Formula, System, Method, Remark, Mean Sc ECoN, Average Sc bond length [Å], avg. Sc partial charge (Bader) [e], Average change in host bond vectors far from the dopant sites [Å]
"a free-standing (0001) film of 7 cation layers cut from α (corundum, R-3c) Al2O3", "indexed on a 4.8 × 4.8 × 13.0 Å cell, 2×2 cell, bare, doped with 1 Sc for Al per 78 Å² cell, dopants in the middle layers", r2SCAN+rVV10, not checked against measurements, 5.7, 2.027, 2.07, 0.01
a free-standing (10-10) film of 6 cation layers cut from wurtzite (P63mc) AlN, "3×2 cell, bare, doped with 1 Sc for Al per 92 Å² cell, dopants in the outermost cation layer", r2SCAN+rVV10, not checked against measurements, 2.9, 2.006, 1.86, 0.00